Simulation summary

According to r2SCAN, CaMg$_6$Ga$_6$ (space group #71) has a ρλ along the worst axis of 20.8 ×10⁻¹⁶ Ω m².

According to r2SCAN+U+rVV10, Rb$_2$TiBr$_5$ (space group #47) has a CBM effective mass of 11.00 m_e.

According to r2SCAN+rVV10, LaIrI (space group #164) has a Drude plasma frequency of 1.13 eV, a Fermi velocity v$_F$ (rms) of 2.50 ×10⁵ m/s, a λ × ρ$_0$ of 104 ×10⁻¹⁶ Ω m², a lowest Drude plasma frequency of 0.67 eV, a maximum plasma frequency of 1.30 eV and a product of resistivity and electron mean free path along the most favourable axis of 77.4 ×10⁻¹⁶ Ω m².

According to r2SCAN, ZnBeCr$_4$S$_8$ (space group #216) has an electron density-of-states effective mass of 1.2 m_e, an effective density of states in the conduction band at 300 K of 3.4e+19 per cm³, an energy distance to the next-lowest conduction band with the same spin orientation of 0.02 eV, an effective mass of a hole (m*$_h$) of 1.5 m_e, a valence band DOS mass of 2.6 m_e and a N$_v$ at 300 K of 1.1e+20 per cm³.